Computed values

monoclinic ordered InP0.25As0.5Sb0.25 (Pm), -2% uniaxial strain along [010]
functional: MACE-MPA-0 (machine-learned potential)
atomic volume: 30 Å^3/atom

trigonal Ca3P2 (P-3m1), +2% uniaxial strain along [11-20], other dimensions held
functional: GGA-PBEsol
remark: without LO-TO splitting
highest phonon wavenumber at q = 0 (without LO–TO splitting): 265 cm-1

Au4NCl (I-4m2), at 8 GPa
functional: DFT-LDA
average DOS within approximately ±0.2 eV of the Fermi level: 0.198 states/eV per atom

rhombohedral ordered Hf0.5Zr0.5O2 (R-3m)
functional: GGA-PBE
hole effective mass (harmonic mean over directions): 0.706 m₀

fluorite CdF2 (Fm-3m)
functional: DFT-LDA
ρ: 6.653 g cm⁻³
mean nearest-neighbour (NN) spacing: 2.302 Å
a-axis length: 5.315 Å
mean bond length between the Cd site and its 8 nearest neighbours: 2.302 Å
lab value: density = 6.382 g/cm³ (293 K, given as specific gravity), a = 5.39 Å (cF12)

cubic ThB6 (Pm-3m), -0.8% biaxial strain in the (001) plane
functional: optB86b-vdW
average DOS within approximately ±0.2 eV of the Fermi level: 0.226 states/eV per atom

monoclinic ordered SnSe1.25S0.75 (Cm), +1% biaxial strain in the (010) plane
functional: GGA-PBEsol
remark: doubtful: the gap is so narrow that the bands may be inverted
conduction-band effective mass: 0.31 m₀

tetragonal ZrNbN2 (P4/mmm), -2.4% biaxial strain in the (110) plane
functional: GGA-PBEsol
average DOS within approximately ±0.2 eV of the Fermi level: 0.421 states/eV per atom
mean Fermi velocity ⟨v_F⟩: 8.487 10⁵ m/s

rhombohedral HfTi2Nb2N5 (R3m), -1% uniaxial strain along [0001]
functional: GGA-PBE
E_strain: 1.197 meV per atom
uniaxial stress (+ tensile, − compressive): -3.523 GPa

trigonal Ga3Al2InN3P3 (P31m), -1.5% biaxial strain in the (11-20) plane
functional: PET-MAD-S 1.6 (machine-learned potential)
E_strain: 5.472 meV per atom
average of the two in-plane principal stresses (tension taken as positive): -3.777 GPa

hexagonal ordered W0.5Mo0.5N (P-6m2), +1% biaxial strain in the (0001) plane
functional: GGA-PBE
lattice strain Δd/d_0 of the (0001) planes: -0.682 %

tetragonal Ga2AlP3 (I-4m2), +2% biaxial strain in the (110) plane
functional: PET-MAD-S 1.6 (machine-learned potential)
E_strain: 6.404 meV per atom
average of the two in-plane principal stresses (tension taken as positive): 2.418 GPa